First-principles data

rev-vdW-DF2 gives the band of the Hf-N stretch of N bonded to two C and Hf (mixed with the rock of CH3 bonded to C; rock of CH3 bonded to N; the higher in wavenumber of 2 such; 2 modes per cell) at the reacting site after the step N-H* + Hf(NEtMe)4 → N-Hf(NEtMe)3* + HNEtMe on silicon (100)-(2×1) surface with one NH$_{2}$ group and one hydrogen atom per dimer and the groups lined up on one side of the row (lateral cell size 1.2 nm²) (remark: the product may have lower forms) an intensity-weighted mean harmonic frequency of 549 1/cm. rev-vdW-DF2 predicts that the band of the Si-O stretch of OH bonded to Si (mixed with the motion of the slab's own bonds; 3 modes per cell) at the reacting site after the step O-HfCl3* + HCOOH → O-HfCl2(O2CH)* + HCl (earlier: HfCl4 binds at O-H and loses Cl as HCl) on α-cristobalite SiO$_{2}$(101) surface with 4.9 single silanol groups per nm² (lateral cell size 1.6 nm²) (remark: such values missed their lab check in r2SCAN+rVV10; the product may have lower forms) has an intensity-weighted mean harmonic frequency of 931 1/cm. rev-vdW-DF2 gives the band of the symmetric N-H stretch of NH2 bonded to Hf (the higher in wavenumber of 2 such; one mode per cell) at the reacting site after the step N-HfCl2(NH2)* + NH3 → N-HfCl(NH2)2* + HCl (earlier: HfCl4 binds at N-H and loses Cl as HCl, then NH3 replaces the grafted group's Cl with NH2, releasing HCl) on β-Si3N4(0001) with 6.0 NH2 and 6.0 NH per nm² (1.5 nm² cell) (remark: such values missed their lab check in r2SCAN+rVV10; the product may have lower forms) a harmonic vibrational wavenumber ν̃ of 3387 1/cm. rev-vdW-DF2 predicts that the band of the O-H stretch of hydrogen-bonded OH bonded to two Zn (one mode per cell) at the reacting site before the step O-H* + O-SiH2(NHtBu)* → (O)2SiH2* + tBuNH2 (earlier: SiH2(NHtBu)2 binds at O-H and loses NHtBu as tBuNH2) on amorphous InGaZnO$_{4}$ surface with 6.9 OH groups per nm² (lateral cell size 1.2 nm²) (remark: such values missed their lab check in r2SCAN+rVV10; one small patch, and a learned potential made the glass) has a harmonic vibrational wavenumber ν̃ of 3473 1/cm. r²SCAN+rVV10 gives the band of the in-plane vibration of H bonded to three Mo (mixed with the up-and-down vibration of H bonded to three Mo; the higher in wavenumber of 2 such; one mode per cell) at the reacting site after the step H2O → OH* + H* (H2O dissociates at a bond to H) on bare Mo(110) (1.1 nm² cell) (remark: such values missed their lab check in r2SCAN+rVV10; the product may have lower forms) a harmonic vibrational wavenumber ν̃ of 809 1/cm and a harmonic frequency with H replaced by D of 573 1/cm. r²SCAN+rVV10 gives the band of the bend of OH bonded to three La (the lower in wavenumber of 2 such; one mode per cell) at the reacting site before the step O-H* + SiMe3(NMe2) → O-SiMe3* + HNMe2 on hydroxyl-terminated hexagonal La$_{2}$O$_{3}$(0001) with a surface OH density of 10.0 nm⁻² (lateral cell size 1.2 nm²) (remark: such values missed their lab check in r2SCAN+rVV10; one of several forms of this termination) a harmonic vibrational wavenumber ν̃ of 373 1/cm and a harmonic frequency with H replaced by D of 274 1/cm. r²SCAN+rVV10 gives the band of the Mo-O stretch of O bonded to Mo (one mode per cell) at the reacting site before the step O-MoF5* + H2O → O-MoF4(OH)* + HF (earlier: MoF6 binds at O-H and loses F as HF) on OH-covered monoclinic HfO$_{2}$($\bar{1}$11) (2.3 terminal OH nm⁻², 2.3 bridging OH nm⁻²) (lateral cell size 1.3 nm²) (remark: such values missed their lab check in r2SCAN+rVV10; other bonds also changed, which the equation doesn't show) a harmonic vibrational wavenumber ν̃ of 1031 1/cm and a harmonic frequency with H replaced by D of 1031 1/cm. r2SCAN meta-GGA gives Al on Y's site next to Hf on Y's site in cubic Y2O3 (Ia-3) (charge 0, C1 symmetry, local vibrational mode: the 2nd highest of 2 found about its light atoms, mainly a stretch of O-Al) (remark: its lab check passed, but had no case like this) an ω$_{harm}$ of 668 1/cm and a ¹⁸O-labelled mode wavenumber in the harmonic approximation (label replacing one ¹⁶O at 1.81 Å from the Al of the defect) of 649 1/cm. rev-vdW-DF2 predicts that the band of the antisymmetric deformation of CH3 bonded to Si (6 modes per cell) at the reacting site after the step SiMe3Cl → SiMe3* + Cl* on bare TiN(100) surface with no adsorbates (lateral cell size 1.2 nm²) (remark: such values missed their lab check in r2SCAN+rVV10; the product may have lower forms) has an intensity-weighted mean harmonic frequency of 1397 1/cm. rev-vdW-DF2 predicts that the band of the symmetric Si-C stretch of CH3 bonded to Si (one mode per cell) at the reacting site after the step N-H* + SiMe3(NMe2) → N-SiMe3* + HNMe2 on GaN(10-10), with one NH2 on each top Ga and one H on each top N (1.0 nm² cell) (remark: the product may have lower forms) has a harmonic vibrational wavenumber ν̃ of 608 1/cm. HSE06 at r²SCAN's lattice predicts that the $\mathrm{Mg_{In}}$–$\mathrm{O_{P}}$ complex in zinc-blende indium phosphide (charge 0, C3v symmetry, local vibrational mode: the 3rd highest of 4, shared by the defect's Mg and O, in a phonon gap) (remark: its lab check passed, but had no case like this) has a harmonic mode frequency ω (64-site supercell, Brillouin zone sampled at one point) of 214 1/cm. r2SCAN meta-GGA gives C on Al's site next to Y on Al's site in alpha-Al2O3 (R-3c) (charge -1, C1 symmetry, local vibrational mode: the 2nd highest of 2 found about its light atoms) (remark: its lab check passed, but had no case like this; the structure may be metastable in r2SCAN; may lie within the host's longitudinal optical band) an ω$_{harm}$ of 903 1/cm and a harmonic vibrational wavenumber after ¹²C → ¹³C isotopic substitution of the defect's C of 888 1/cm. DFT (PBEsol) gives the band of the bend of CH bonded to two C and Ru (mixed with the bend of CH bonded to two C and Ir; the 2nd highest in wavenumber of 6 such; one mode per cell) at the reacting site after the step RuCp2 → Ru(C5H5)* + C5H5* on pristine Ir(111) (lateral cell size 1.0 nm²) (remark: such values missed their lab check in r2SCAN+rVV10; the product may have lower forms) a harmonic vibrational wavenumber ν̃ of 1227 1/cm. r²SCAN+rVV10 gives a gain peak (mostly the umbrella of CH3 bonded to C) in the infrared difference spectrum (after less before, reacting groups only, field normal to the surface, 20 cm-1 line width) of the step ZnEt2 → ZnEt* + Et* on pristine Ru(0001) (lateral cell size 1.0 nm²) (remark: such values missed their lab check in r2SCAN+rVV10; the product may have lower forms) a harmonic vibrational wavenumber ν̃ of 1391 1/cm. DFT (PBEsol) predicts that the band of the Mo-O stretch of O bonded to Mo (one mode per cell) at the reacting site after the step MoO2Cl* → MoO2* + Cl* (earlier: MoO2Cl2 dissociates at its bond to Cl) on bare Ge(100), with buckled dimers (p(2×2)) (1.3 nm² cell) (remark: the product may have lower forms) has a harmonic vibrational wavenumber ν̃ of 945 1/cm. r2SCAN meta-GGA gives the $\mathrm{Al_{Ge}}$–$\mathrm{P_{Ge}}$ complex in alpha-quartz germanium dioxide (charge 0, C1 symmetry, local vibrational mode: the 10th highest of 12, in a phonon gap) (remark: its lab check passed, but had no case like this) an ω$_{harm}$ of 381 1/cm. r²SCAN+rVV10 predicts that the band of the rock of CH3 bonded to C (mixed with the twist of CH2 bonded to C and two Rh; the 3rd highest in wavenumber of 3 such; one mode per cell) at the reacting site before the step Et* + H* → C2H6 (earlier: C2H6 dissociates at a bond to H) on bare Rh(111) (1.0 nm² cell) (remark: such values missed their lab check in r2SCAN+rVV10) has a harmonic vibrational wavenumber ν̃ of 877 1/cm and a harmonic frequency with H replaced by D of 632 1/cm. HSE06 at r²SCAN's lattice predicts that the $\mathrm{B_{Al}}$–$\mathrm{C_{N}}$ complex in w-aluminum nitride (charge +2, Cs symmetry, local vibrational mode: the 2nd highest of 2) has an ω$_{harm}$ of 1030 1/cm.